* Rb2SnMg2Te4 [C2/m]: HSE06 ΔE_f -0.95 eV atom⁻¹